DFT results

formula & symmetry & method & result \\
\hline
HgLiCsS2 & Cmme, no. 67 & r2SCAN+rVV10 & average Bader charge of Cs 0.82 e; average Bader charge of Li 0.88 e; average Bader charge of Hg 0.38 e; average Bader charge of S -1.04 e \\
YScCu & Pnma & r2SCAN & average Bader charge of Y 1.37 e; average Bader charge of Sc 1.23 e; average Bader charge of Cu -2.60 e \\
CsHoSnCl6 & P312 & r2SCAN+rVV10 & average Bader charge of Cs 0.90 e; average Bader charge of Ho 2.12 e; average Bader charge of Sn 1.37 e; average Bader charge of Cl -0.73 e \\
GaAcBaS4 & P2_1/m, no. 11 & r2SCAN+rVV10 & average Bader charge of Ba 1.54 e; average Bader charge of Ga 1.25 e; average Bader charge of Ac 2.09 e; average Bader charge of S -1.22 e \\
Ni2ScY & Amm2, no. 38 & r2SCAN & average Bader charge of Y 1.49 e; average Bader charge of Sc 1.46 e; average Bader charge of Ni -1.48 e \\
HfAg2RbBr8 & P-1, no. 2 & r2SCAN+rVV10 & average Bader charge of Rb 0.87 e; average Bader charge of Ag 0.58 e; average Bader charge of Hf 2.33 e; average Bader charge of Br -0.54 e \\
TiNiLa2S5 & Cmc2_1, no. 36 & r2SCAN & average Bader charge of La 1.87 e; average Bader charge of Ni 0.36 e; average Bader charge of Ti 1.70 e; average Bader charge of S -1.16 e \\
TbRhSn & P-62m & r2SCAN & average Bader charge of Tb 1.54 e; average Bader charge of Rh -1.34 e; average Bader charge of Sn -0.20 e \\